Computed values

We ran harmonic transition-state theory on r2SCAN+rVV10//rev-vdW-DF2 on the reaction Al(CH3)2Cl* → Al(CH3)2* + Cl* on Al/Co-terminated CoAl(110) precovered with 6.6 CH3 per nm² (0.91 nm² cell) (remark: the same calculation in rev-vdW-DF2 missed its lab check on clean surfaces' barriers; the barrier may be too high, as the path starts above the reactants' lowest state; the saddle has no imaginary mode on a rigid slab; the layer rearranges into a higher form than its reference, and a lower one may exist; any barrier to entering the layer is left out; the slab's lower magnetic state isn't used) and found that its log10 γ (reaction probability per gas-phase collision with the surface, no blocking by the layer, 300 °C) is -7.4.

When Si(OEt)4 adsorbed on hydroxylated monoclinic HfO2(001), with 7.6 bridging OH per nm² (undissociated, 0.95 molecules/nm²) is calculated with r2SCAN+rVV10, the slab deformation energy is 0.82 eV, the ΔE_def of the adsorbate is 3.08 eV, the interaction energy between the deformed adsorbate and the deformed surface is -5.68 eV and the dispersion component of the adsorption energy from the nonlocal correlation functional is -0.92 eV.

We ran r2SCAN+rVV10 on an isolated slab with 6 metal-atom layers built from bulk ferroelectric Pca21 HfO2 in the (100) orientation (c is the polar axis, 1×2 in-plane supercell, bare, 1 Zr on Hf sites per 51 Å² cell, in the film's middle layers) (remark: not checked against measurements) and found that its average ECN of Zr is 6.5, its mean zirconium bond length ⟨d⟩ is 2.133 angstrom, its average net Bader charge per Zr atom is 2.68 e and its average bond vector change in regions remote from the dopants is 0.01 angstrom.

When a pair made of a missing O atom and a Zn atom occupying a Cu lattice site in cuprite (Cu2O) (charge state -1) is calculated with DFT (r2SCAN) (remark: such values missed their lab check, which had only other elements), the initial-state ΔBE(Cu 2p) vs. defect-free crystal (single atom at r = 1.9 Å from defect center) is -0.39 eV, the initial-state ΔBE(Cu 2p) vs. defect-free crystal (single atom at r = 2.0 Å from defect center) is -0.41 eV, the initial-state ΔBE(Cu 2p) vs. defect-free crystal (single atom at r = 2.2 Å from defect center) is -0.53 eV, the initial-state ΔEB(Cu 2p) w.r.t. perfect crystal (avg. of 2 atoms at r = 3.1 Å from defect center, lower-valued of 2 site types at this r) is -0.44 eV, the initial-state ΔEB(Cu 2p) w.r.t. perfect crystal (one atom at r = 3.1 Å from defect center, higher-valued of 2 site types at this r) is -0.31 eV and the initial-state ΔBE(Cu 2p) vs. defect-free crystal (single atom at r = 3.2 Å from defect center) is -0.27 eV.